| formula | symmetry | functional | result |
|---|---|---|---|
| Ga2Li2Se3S | C2, no. 5 | DFT-HSE06 | optical transition energy (median) 7.024 eV; enthalpy of mixing ΔH_mix from the I-42d end members LiGaS2 and LiGaSe2 3.321 meV atom⁻¹ |
| InSiO3 | P-31m | DFT-HSE06 | optical transition energy (median) 11.30 eV |
| CrInScO6 | Fmm2, no. 42 | DFT-HSE06 | optical transition energy (median) 6.930 eV |
| CdSe | P42/mnm, no. 136 | MVS | optical transition energy (median) 6.210 eV |